Simulation summary

Compound & Symmetry & Case & Functional & Result \\
\hline
Ru3Ir & Imm2 & (100) surface, 5.4 Å film & r2SCAN & surface formation energy 3.54 J m-2 \\
trigonal RbLiSnBr$_{6}$ & P312, trigonal & - & PBEsol & calculated VBM–CBM gap 1.92 eV \\